amorphous InGaZnO4, Ga atom (bonded to 5 O; 3.83 Å from the defect) at interstitial H (charge +1; as a hydroxyl; nearest metals In at 2.3 Å, Ga at 2.4 Å, In at 2.5 Å, Ga at 2.6 Å and Ga at 2.9 Å) by r2SCAN (remark: such values missed their lab check; a learned potential made the glass) -> quadrupole coupling C_Q of ⁷¹Ga 10.4 MHz, field-gradient asymmetry η 0.81